DFT results

crystal & space group & case & method & computed minimum direct band gap [eV] & measured \\
\hline
β-Si3N4 & P63/m & +2.4% uniaxial strain along [1-100], other dimensions held & revTPSS & 4.635 & unstrained Si3N4 (γ, spinel, Fd-3m): band gap 5.05 eV \\